| Compound | Case | Functional | Remark | Energy of mixing from Mo3SeS5 and W3SeS5 as such sheets [meV/atom] |
|---|---|---|---|---|
| MoW2SeS5 | sheet | DFT (PBE) | doubtful: it includes the strain energy of another functional's geometry | -1.856 |